Calculated properties

With DFT-HSE06, we obtain for ZrTe (P-6m2) (+1.6% biaxial strain in the (10-10) plane) an E(ε) − E(0) of 7.067 meV atom⁻¹ and a direction-averaged in-plane stress σip (positive for tension) of 3.028 GPa.